Simulation summary

Calculations on Ti2RuNiGe2 (Pmn2_1, #31) with PBEsol yield an average DOS within approximately ±0.4 eV of the Fermi level of 0.682 states/eV per atom.